Computed values

[DFT-r2SCAN] Y2Au3InAl4 (P-4m2): Y-site Vzz = 5.17 ×10²¹ V/m², electric field gradient asymmetry η at the yttrium nucleus = 0.09, In-site Vzz = -10.3 ×10²¹ V/m², electric field gradient asymmetry η at the indium nucleus = 0.00, In quadrupolar coupling constant CQ (absolute value) = 193 MHz, highest NQR transition frequency for In = 32.2 MHz
[DFT-r2SCAN] La2NiGaSe5 (Cmc2_1): ratio of bulk to shear moduli (K/G) = 1.81, P-wave velocity VP = 3.88 km s⁻¹, transverse sound velocity = 2.19 km s⁻¹, average sound velocity = 2.43 km s⁻¹, Debye temperature = 248 K, lower limit of lattice thermal conductivity = 0.54 W/m-K